At the GGA-PBE level, Ba4Se3O in Pm-3m (remark: doubtful: the cell and its end members may not have kept one structure) shows a BaO–BaSe mixing energy (Fm-3m endmembers as reference) of 187.9 meV per atom.